With PBEsol, we obtain for tetragonal HfPd5Al4 (P4/mmm, #123) a density of states within about 0.2 eV of the Fermi energy of 0.491 states/eV per atom.
Calculations on rhombohedral La2Pt (R-3m, #166) with r2SCAN (remark: doubtful: it relaxed to a cell whose proportions differ from the given one's by over 8%) yield a density of states within about 0.2 eV of the Fermi energy of 1.121 states/eV per atom and a mean Fermi speed of 3.251 10⁵ m/s.
Calculations on cubic IrPd3 (Pm-3m, #221) with r2SCAN yield a density of states within about 0.2 eV of the Fermi energy of 1.277 states/eV per atom.
Calculations on orthorhombic lanthanum vanadite (LaVO3) (Imma, #74) with TM yield a density of states within about 0.2 eV of the Fermi energy of 0.443 states/eV per atom and a largest on-site spin moment of 1.465 Bohr magnetons. In the lab, LaVO3 (phase not stated) shows an ordered moment of 1.3 μB (for V, C-type antiferromagnetic phase, approximate).
Calculations on orthorhombic MgCu2SnTe4 (Amm2, #38) with PBEsol yield a density of states within about 0.2 eV of the Fermi energy of 0.290 states/eV per atom.
Calculations on rhombohedral Cu4ZnGa3 (R-3m, #166) with r2SCAN yield a density of states within about 0.2 eV of the Fermi energy of 0.265 states/eV per atom.
With r2SCAN, we obtain for rhombohedral Y3C (R-3m, #166) (at p = 1 GPa) a density of states within about 0.2 eV of the Fermi energy of 1.070 states/eV per atom and a mean Fermi speed of 1.815 10⁵ m/s.
Calculations on cubic HgSe2 (Fm-3m, #225) with WC yield a density of states within about 0.2 eV of the Fermi energy of 0.842 states/eV per atom and a mean Fermi speed of 6.151 10⁵ m/s.
With LDA, we obtain for Sn3Ga (Pm-3m) (on the lattice of Cu3Ga) a density of states within about 0.2 eV of the Fermi energy of 0.383 states/eV per atom.
Calculations on orthorhombic HfSnZnN (Cmcm, #63) with r2SCAN+rVV10 yield a density of states within about 0.2 eV of the Fermi energy of 0.254 states/eV per atom.
With PBEsol, we obtain for monoclinic ScZr5 (Cm, #8) (at p = 0.5 GPa) a density of states within about 0.2 eV of the Fermi energy of 0.774 states/eV per atom.
Calculations on NiAs-type AlP (P63/mmc) (-2.25% biaxial strain in the (11-20) plane, other dimensions held) with MS2 yield a density of states within about 0.2 eV of the Fermi energy of 0.097 states/eV per atom.
With LDA, we obtain for tetragonal ScRu2As2 (I4/mmm, #139) a density of states within about 0.2 eV of the Fermi energy of 0.472 states/eV per atom.
With PBEsol, we obtain for RuCo5Cu2 (Immm) (+3% shear strain between [001] and [100]) a density of states within about 0.2 eV of the Fermi energy of 1.245 states/eV per atom, a spin polarisation in the vicinity of the Fermi level of -43.42 %, a largest on-site spin moment of 1.580 Bohr magnetons, an E_strained − E_unstrained of 4.827 meV per atom and a shear stress τ of 4.613 GPa.
With N12, we obtain for monoclinic MnFe6 (C2/m, #12) (uniaxially strained by +3% along [010]) (remark: not the ground state; doubtful) a density of states within about 0.2 eV of the Fermi energy of 1.573 states/eV per atom, a spin polarisation in the vicinity of the Fermi level of -0.44 % and a largest on-site spin moment of 1.228 Bohr magnetons.
With optB88-vdW, we obtain for CrNbF6 (P4/mmm) (spins ferromagnetic) (remark: doubtful: the cell isn't fully relaxed) a density of states within about 0.2 eV of the Fermi energy of 0.419 states/eV per atom, a spin polarisation in the vicinity of the Fermi level of -14.63 % and a largest on-site spin moment of 3.104 Bohr magnetons.
Calculations on cubic Fe7InN2 (Fm-3m, #225) with PBEsol yield a density of states within about 0.2 eV of the Fermi energy of 1.283 states/eV per atom, a spin polarisation in the vicinity of the Fermi level of -26.54 % and a largest on-site spin moment of 3.010 Bohr magnetons.
With PBEsol, we obtain for tetragonal HfMn2As2 (I4/mmm, #139) (under biaxial strain of -1% in the (110) plane) a density of states within about 0.2 eV of the Fermi energy of 0.774 states/eV per atom, an E_strained − E_unstrained of 2.228 meV per atom and an average in-plane stress (σ_xx + σ_yy)/2 (tensile > 0) of -2.518 GPa.
With r2SCAN, we obtain for rhombohedral Zr2BiAs (R-3m, #166) a density of states within about 0.2 eV of the Fermi energy of 0.443 states/eV per atom, a mean Fermi speed of 3.921 10⁵ m/s, a Hill shear modulus of 53.19 GPa, an E_Hill of 135.8 GPa, an elastic constant C11 of 162.5 GPa and an elastic constant C12 of 57.02 GPa.
Calculations on fcc aluminum with r2SCAN yield a density of states within about 0.2 eV of the Fermi energy of 0.352 states/eV per atom, a mean Fermi speed of 15.29 10⁵ m/s, a Hill shear modulus of 45.39 GPa, an E_Hill of 117.1 GPa, a Hill-averaged Poisson ratio of 0.290 and an aggregate compressional wave velocity V_P of 7.379 km/s. In the lab, it shows a shear modulus of 25 GPa, a Young's modulus of 69 GPa (293 K), a Poisson's ratio of 0.345 (fcc) and a longitudinal speed of sound of 6.4 km/s (isotropic material).
With r2SCAN, we obtain for hexagonal Ni3In (at p = 16 GPa) a density of states within about 0.2 eV of the Fermi energy of 0.806 states/eV per atom, a spin polarisation in the vicinity of the Fermi level of -64.20 % and a largest on-site spin moment of 0.302 Bohr magnetons.
With PBEsol, we obtain for monoclinic NiAg2CuO4 (P2/m, #10) a density of states within about 0.2 eV of the Fermi energy of 0.550 states/eV per atom, a spin polarisation in the vicinity of the Fermi level of -19.35 % and a largest on-site spin moment of 0.476 Bohr magnetons.
With SCAN+rVV10, we obtain for L12 FePt3 (Pm-3m) (remark: not the ground state) a density of states within about 0.2 eV of the Fermi energy of 0.806 states/eV per atom, a mean Fermi speed of 4.264 10⁵ m/s, a spin polarisation in the vicinity of the Fermi level of -19.90 % and a largest on-site spin moment of 3.508 Bohr magnetons. In experiments on it, the ordered moment is 3.3 μB (Cu3Au type, for Fe, atomically ordered, neutron diffraction).
With WC, we obtain for tetragonal Sr4CaZn (P4/mmm, #123) (under biaxial strain of -1.2% in the (001) plane) a density of states within about 0.2 eV of the Fermi energy of 1.164 states/eV per atom.